Calculated properties

We ran HSE06 on BaPd2Al (space group P63/mmc) and found that its theoretical band gap is 0.00 eV.

We ran HSE06+D3 on hexagonal YHBr2 (space group P63/mmc) and found that its theoretical band gap is 4.69 eV.

We ran SCAN+rVV10 on tetragonal ordered Hg0.5Zn0.5Se (space group I-42d) and found that its theoretical band gap is 0.32 eV.

We ran HSE12 on LuAgSn (space group P63mc) (on the lattice of ScAgSn) and found that its theoretical band gap is 0.00 eV.

When cubic Rb3TeF (space group Pm-3m) (biaxial ε∥ = +1%, (001) plane) is calculated with DD-r²SCANH+SOC, the theoretical band gap is 3.87 eV.

When cubic K2NiF6 (dipotassium hexafluoronickelate) (space group Fm-3m) is calculated with r²SCAN, the theoretical band gap is 2.38 eV.

When FeAs2 (space group I4/mcm) is calculated with HISS, the theoretical band gap is 0.00 eV. Measurements on FeAs2 (marcasite, Pnnm) find a band gap of 0.2 eV.

When Ti3Sn (space group I4/mmm) is calculated with HISS, the theoretical band gap is 0.00 eV.

When orthorhombic ordered Mg0.5Zn0.5S0.25Te0.75 (space group Pmm2) (+1% uniaxial deformation along [100]) is calculated with HSEsol, the theoretical band gap is 1.96 eV.

We ran PBEsol on monoclinic InB3Sb2As2 (space group Cm) and found that its theoretical band gap is 0.00 eV.

We ran HISS on Zr3P4 (space group I-43d) and found that its theoretical band gap is 0.00 eV.

When Zr3SSe5 (space group P3m1) (+2% biaxial strain in the (0001) plane, other dimensions held) is calculated with HSE06+D3(BJ), the theoretical band gap is 0.83 eV.

When Li2HgSiSe2Te2 (space group Fmm2) (+3.6% shear strain between [010] and [100]) is calculated with DSH+SOC, the theoretical band gap is 1.61 eV.

When hexagonal VTe2 (vanadium(IV) telluride) (space group P-6m2) (biaxial ε∥ = +1%, (0001) plane) is calculated with optB88-vdW+U, the theoretical band gap is 0.00 eV.

When rhombohedral Ga4AlBN6 (space group R3) (-1% uniaxial deformation along [0001]) is calculated with DD-r²SCANH, the theoretical band gap is 4.78 eV.

We ran r²SCAN on monoclinic Zn3AsClI2 (space group Pm) and found that its theoretical band gap is 1.58 eV.

We ran r²SCAN on hexagonal zirconium vanadium carbide ZrVC2 (space group P63/mmc) and found that its theoretical band gap is 0.00 eV.

We ran MS-B86bl on tetragonal NiPdAu2Sn8 intermetallic (space group I4/mmm) and found that its theoretical band gap is 0.00 eV.

We ran HSE12s on hexagonal sodium beryllium antimonide NaBeSb (space group P63/mmc) and found that its theoretical band gap is 1.45 eV.

We ran PBE0 on Zn2SSe (space group P3m1) (+0.75% uniaxial strain along [0001]) and found that its theoretical band gap is 3.28 eV.

When cubic TiMnRhSn intermetallic (space group F-43m) is calculated with SCAN, the theoretical band gap is 0.29 eV.

When CsLiI2 (space group P4/nmm) (-3% uniaxial strain along [001]) is calculated with evGW0@r²SCAN, the theoretical band gap is 6.08 eV.

When monoclinic ordered Na0.5Li1.5BeS2 (space group Cm) is calculated with PBEsol, the theoretical band gap is 3.95 eV.

We ran GW (G₀W₀@r²SCAN) on tetragonal GeO2 (germanium(IV) oxide) (space group I-4) and found that its theoretical band gap is 6.79 eV. As measured, GeO2 (amorphous) has an optical gap of 5.6 eV (absorption edge, fused glass).

We ran HISS on tetragonal Zr2MoRh intermetallic (space group P4/mmm) and found that its theoretical band gap is 0.00 eV.

When tetragonal potassium ruthenium oxide KRuO3 (space group P4/mmm) is calculated with r²SCAN, the theoretical band gap is 0.00 eV.

We ran HSE06 on Al3InNPAs2 (space group Amm2) and found that its theoretical band gap is 0.00 eV.

When CaZn3SeTe3 (space group R3m) (at 6 GPa) is calculated with DD-RSH-CAM, the theoretical band gap is 3.10 eV.

We ran r²SCAN on orthorhombic calcium lanthanum aluminum silicide CaLaAlSi (space group Amm2) and found that its theoretical band gap is 0.00 eV.

We ran r²SCAN+D3(BJ) on BiSeCl (space group Pmmn) and found that its theoretical band gap is 1.33 eV.

When rhombohedral diarsenic tritelluride (biaxial ε∥ = +1.6%, (0001) plane) is calculated with r²SCAN+D3(BJ), the theoretical band gap is 0.17 eV. In the lab, unstrained As2Te3 (monoclinic, C2/m) shows a band gap of 1.0 eV (0 K).

We ran HSE06 on orthorhombic V2Ru2CoPt3 intermetallic (space group Fmmm) and found that its theoretical band gap is 0.00 eV.